crystal	symmetry	system	method	remark	result
the gas-phase ligand exchange WCl5 + SiH2Cl2 → WHCl4 + SiHCl3	-	-	ωB97M-V//ωB97X-D3(BJ)	-	Eckart tunneling factor at the highest transition state (100 °C) 1; Eckart tunneling factor at the highest transition state (200 °C) 1; Eckart tunneling factor at the highest transition state (300 °C) 1; Eckart tunneling factor at the highest transition state (400 °C) 1
B3 aluminum monophosphide	-	O_P defect, defect charge +1, O relaxes away from the ideal site	PBEsol	-	distance from O to Al (the 3 nearest Al among the neighbors of O and of its starting site) 1.93 Å; stretching force constant between O and Al (the 3 nearest Al among the neighbors of O and of its starting site) 3.7 eV/Å²; distance from O to Al (the 4th nearest Al among the neighbors of O and of its starting site) 3.40 Å; stretching force constant between O and Al (the 4th nearest Al among the neighbors of O and of its starting site) -0.7 eV/Å²
cubic magnesium monoxide	Fm-3m, no. 225	Sr_Mg defect	r²SCAN with HSE06 band edges	a further charge may be stable	highest stable charge 1 e; lowest stable charge 0.00 e
Si2N2O on (001) silicon	-	Si dangling bond (backed by three Si, a centre of the Pb family) near the interface, 0.9 Å on the silicon side of interface no. 1	TASK	one site in one model; the same calculation in HSE06 failed its lab check	effective correlation energy U (charge 0) 1.08 eV
Co at the (10-11)[1-210] symmetric tilt grain boundary of hcp Ru	-	1 solute atom per 0.66 nm²	r2SCAN	not checked against measurements	free-surface segregation energy from a substitutional site in bulk Ru (negative if bound) (solute at its most stable site on either fracture surface) -0.57 eV
non-crystalline Si3N4 with surface concentrations [NH2] = 4.3 nm⁻² and [NH] = 4.3 nm⁻²	-	etch step (*N)Si(OH)3 + H2O(g) → *NH + Si(OH)4(g) (H2O breaking the last Si-N back bond; once the site has reacted with 2 H2O), Si site with initial Si-O bond lengths of 1.62, 1.64 and 1.64 Å and Si-N of 1.75 Å, cleavage of the 1.75 Å bond, 1.16 nm² surface cell	transition-state theory on RPBE//r²SCAN+rVV10	r2SCAN+rVV10 missed its lab check on barriers; its edge-sharing tetrahedra may be unusually reactive; one patch of a glass that a learned potential made; one site of one small amorphous model; the surface is metastable, as it has a lower form	log10 of the rate of crossing the barrier in s⁻¹ (from the gas at 1 Torr, per free site, 25 °C) -24.7; log10 of the rate of crossing the barrier in s⁻¹ (from the gas at 1 Torr, per free site, 250 °C) -13.3; log10 of the rate of crossing the barrier in s⁻¹ (from the gas at 1 Torr, per free site, 600 °C) -7.0
Mg–Rb pair (neutral atoms, isolated)	-	lowest-lying state found, measured from the free-atom dissociation limit	scalar-relativistic ωB97M-V	not checked against measurements	interaction energy (0.5 Å apart) 936.7 eV; interaction energy (0.6 Å apart) 543.0 eV; interaction energy (0.7 Å apart) 321.8 eV; interaction energy (0.8 Å apart) 202.5 eV; interaction energy (0.9 Å apart) 135.5 eV; interaction energy (1 Å apart) 94.98 eV
adsorbed BO on Si-terminated Mo3Si(110)	-	-	optB88-vdW//rev-vdW-DF2	the same calculation in rev-vdW-DF2 missed its lab check	formation energy (against BH3(g), H2O(g) and H2(g)) -1.84 eV
1H-WS2 monolayer, free-standing, with one top-side S point vacancy and one Ta atom	-	-	rev-vdW-DF2 on r²SCAN+rVV10 geometries	the same calculation in r2SCAN+rVV10 missed its lab check	binding energy (at its deepest site, against the free atom, positive if bound) 5.86 eV; energy relative to the free atom (at the transition state for passing through) -1.95 eV; energy relative to an adatom on the pristine sheet (at its deepest site) -3.62 eV; energy relative to an adatom on the pristine sheet (at the transition state for passing through) 0.29 eV
gaseous SnMe(NMe2)2	-	name: bis(dimethylamido)(methyl)tin	ωB97X-D3(BJ)	-	Sn-C distance (center to ligand) 2.158 Å; shortest Sn-N distance (center to ligand) 2.040 Å; longest Sn-N distance (center to ligand) 2.051 Å; smallest C-Sn-N angle 103 degrees; largest C-Sn-N angle 106 degrees; N-Sn-N angle 103 degrees
a-InGaZnO4 functionalized with OH at 6.9 groups/nm²	-	Cl atom (bonded to Ga of the surface) of reacted SiH2Cl2 (split into ClH2Si (on O) and Cl (on Ga)), areal coverage of 0.86 per square nanometer	r²SCAN ΔSCF on r²SCAN+rVV10 geometries	its lab check passed, but had no case like this; one small patch, and a learned potential made the glass; the surface is metastable, as it has a lower form; other products may be lower	core-level Cl 2p3/2 binding energy (from the vacuum level of the adsorbate-free surface, calibrated to one measured line) 203.51 eV
initially clean anatase TiO2(101) after adsorption of 2.6 HCl/nm²	-	simulation cell with a 1.16 nm² cross-section parallel to the surface	r²SCAN+rVV10	-	mean Bader charge before the modification (surface Ti bonded to 1 Cl of the added atoms) 2.29 e; mean Bader charge after the modification (surface Ti bonded to 1 Cl of the added atoms) 2.34 e; mean length of the intact back bonds to O before the modification (surface Ti bonded to 1 Cl of the added atoms) 1.912 Å; mean length of the intact back bonds to O after the modification (surface Ti bonded to 1 Cl of the added atoms) 1.968 Å
gas-phase ion-pair formation e⁻ + SiPh(OMe) → SiPh⁺ + OCH3⁻ + e⁻	-	-	r²SCAN-D4//ωB97X-D3(BJ)	not checked against measurements	thermochemical threshold energy at 0 K 9.68 eV
hydroxylated monoclinic ZrO2(-111), with 4.5 bridging OH per nm²	-	reaction Ru(EtCp)2 → Ru(EtCp)* + EtCp* (Ru(EtCp)2 = bis(ethylcyclopentadienyl)ruthenium), 1.33 nm² cell, gas at 10 Pa	transition-state theory on ωB97M-V//r²SCAN+rVV10	r2SCAN+rVV10 missed its lab check on sticking probabilities; the saddle may be that of another motion; with estimated vibrations	log10 of the rate constant of the reaction from the adsorbed state in s⁻¹ (250 °C) -12.8
OH adsorbed on the (110) face of molybdenum already covered with 2.3 cyclopentadienyl ligands per square nanometer	-	1.75 nm² of surface per periodic cell	rev-vdW-DF2	-	net Bader charge on the adsorbate -0.66 e; work function change on adsorption -0.05 eV; highest harmonic wavenumber of the adsorbate 3597 cm-1
zincite (zinc monoxide)	-	Na_Zn defect, charge -1, atom: O with 3 Zn at 1.91 to 1.92 Å and 1 Na at 2.18 Å, 2.2 Å from the defect	PBEsol ΔSCF on r²SCAN geometries	such values missed their lab check	core-level O 1s binding-energy shift (relative to the perfect crystal) -1.05 eV
the second intermediate in the aqueous cleavage of the Si-N bond of Si(NH2)2F-NHSiH3 (a cluster model of silicon nitride) by HF2⁻	-	1 further explicit water, etchant at 1 mol/L, associative path; at this point: adduct	B3LYP-D4/C-PCM	-	Si-N distance (bond to the leaving group) 1.729 Å
Si(100)-(2×1):OH,H with one OH and one H per dimer and the OH groups aligned along one side of the row	-	reaction O-H* + SiH2(NEt2)2 → O-SiH2(NEt2)* + HNEt2 (first ligand exchange), cell cross-section 1.18 nm² parallel to the surface	ωB97M-V//r²SCAN+rVV10	not checked against measurements	adsorption energy before reaction (negative if bound) -0.88 eV; reaction energy (from the separated reactants to the separated products) -0.91 eV; reaction energy (from the separated reactants to the separated products, at the best site found) -1.09 eV; reaction energy (from the separated reactants to the adsorbed products, before desorption) -1.45 eV; desorption energy of the gaseous product 0.54 eV
gas-phase electron-impact dissociative ionization SiFBrI2 + e⁻ → I⁺ + SiFBrI + 2e⁻	-	-	r²SCAN-D4//ωB97X-D3(BJ)	not checked against measurements	thermochemical threshold energy at 0 K 13.31 eV
amorphous HfO2 with 6.7 OH per 100 Å² of surface	-	reaction SiMe2(NMe2)2 → SiMe2(NMe2)* + NMe2* (SiMe2(NMe2)2 = bis(dimethylamino)dimethylsilane), cell footprint 1.19 nm²	optB88-vdW//r²SCAN+rVV10	r2SCAN+rVV10 missed its lab check on barriers; one patch of a glass that a learned potential made	activation barrier (from the adsorbed state) 1.36 eV; transition-state energy (relative to the separated reactants) 0.09 eV
bare α-Al2O3(0001)	-	surface Al atom (bonded to 3 O, and to I of the adsorbate; 0.5 Å above the adsorbate-free surface's top heavy atom) beside reacted HI (split into I (on Al) and H (on O)), coverage 0.73 per nm²	HSE06 ΔSCF on r²SCAN+rVV10 geometries	its lab check passed, but had no case like this; its calibration, in a metal, may not carry over; other products may be lower	core-level Al 2p3/2 binding energy (from the vacuum level of the adsorbate-free surface, calibrated to one measured line) 78.55 eV
4H-SiC (space group P6₃mc) with 1.56% of the Si atoms replaced by Bi (7.6×10²⁰ cm⁻³)	-	periodic array of neutral dopants, site beside 4 C (quasi-cubic), at the undoped r2SCAN lattice, site symmetry 3m	r2SCAN	not checked against measurements; another form is close in energy, and other methods may prefer it	lattice strain along c if the cell were freed 0.394 %; lattice strain perpendicular to c if the cell were freed 0.360 %; linear lattice strain per dopant density 4.91 Å³; calculated change in the band gap from the dopants' lattice strain alone -0.001 eV
non-crystalline In–Ga–Zn oxide with [In]:[Ga]:[Zn] = 2:2:1	-	In atom (neighbours O at 2.07, 2.11, 2.11, 2.22 and 2.22 Å; nearest metal Ga at 3.27 Å; 2.59 Å from the defect) at interstitial H (charge +1; as a hydroxyl; nearest metals In at 2.6 Å, In at 2.8 Å, In at 2.9 Å, In at 3.0 Å and Ga at 3.1 Å)	HSE06 ΔSCF on r²SCAN geometries	not checked against measurements; a learned potential made the glass; without the cell's charged background, about 0.2 eV higher per unit of positive charge	core-level In 3d binding-energy shift (relative to its element's mean in the defect-free film) 0.46 eV
aqueous cleavage of the Si-O bond of Si(OH)3-OGe(OH)3 (a cluster model of SiGe's oxide) by water (helped by H3PO4)	-	with 3 extra explicit water molecules and 1 M etchant, via an associative route	ωB97M-V/SMD//B3LYP-D4	this method missed its lab check	Gibbs energy of the fourth transition state relative to the separated reactants (Si-O breaks, 25 °C) 74.9 kJ/mol; Gibbs energy of the product complex relative to the separated reactants (25 °C) 19.9 kJ/mol